DFT results

Compound & System & Functional & Remark & Result \\
\hline
a parallel bilayer of MgBr2 on ZrSe2 in AbC BcA stacking & sites lettered from the bottom, anions in capitals, strained to a common lattice & HSE06-D3(BJ) on r2SCAN+rVV10 geometries & not checked against measurements & ΔV (top vacuum − bottom vacuum) 54.2 mV \\
sixfold-coordinated site on the α-AlF3 (01-12) surface & ligand transfer F* + In(CH3)3 → CH3* + InF(CH3)2, which hands CH3 to a top Al atom (originally bonded to 6 F), A = 1.92 nm² per surface cell & r2SCAN+rVV10 & - & product-state length of the new C-Al bond 1.95 Å \\
In-Ga-Zn oxide (amorphous, 1:2:1 metal atomic ratio) & In atom (neighbours O at 2.09, 2.10, 2.12, 2.17, 2.21 and 2.22 Å; nearest metal Zn at 3.10 Å), defect-free, melt-quenched sample 5 & r²SCAN & not checked against measurements; a learned potential made the glass & ΔE_B(In 1s, initial state) with respect to the pristine-film In average -0.49 eV \\
amorphous In-Ga-Zn oxide (In:Ga:Zn = 5:1:6) & Zn atom (with a share of the trapped electrons; neighbours O at 1.97, 1.98 and 2.06 Å; nearest metal In at 2.60 Å; 1.74 Å from the defect) at an O vacancy (charge 0; the missing O was bonded to 1 In and 2 Zn; nearest metals In at 1.3 Å, Zn at 1.7 Å, Zn at 2.7 Å, Zn at 2.8 Å and Zn at 3.2 Å) & LAK on r2SCAN geometries & such values missed their lab check; a learned potential made the glass; includes a lasting rearrangement of the glass & QCC C_Q for Zn-67 6.6 MHz; η (EFG) 0.59 \\